Computed values

Within r²SCAN+U, K2BiPuO6 (Fm-3m) is found to have a n(Pu 6d) per atom summed over filled states of 1.7, a centre of gravity of the occupied Pu 6d states with respect to the top of the valence band of -3.69 eV, a n(Pu 5f) per atom summed over filled states of 4.7, a centre of gravity of the occupied Pu 5f states with respect to the top of the valence band of -2.53 eV, a n(O 2p) per atom summed over filled states of 4.7 and a centre of gravity of the occupied O 2p states with respect to the top of the valence band of -2.62 eV.